Calculated properties

amorphous In-Ga-O (In:Ga = 1:5) containing one interstitial O$_2$ molecule, adjacent to a void, where the charge 0 state is a triplet O$_2$ molecule with no metal bound to either O by r2SCAN (remark: a learned potential made the glass; not checked against measurements, and a related check on crystals missed; one site in one model; includes a lasting rearrangement of the glass) → charge-state transition level (0/-2) under the CBM 0.68 eV, charge-state transition level (-1/-2) under the CBM 0.46 eV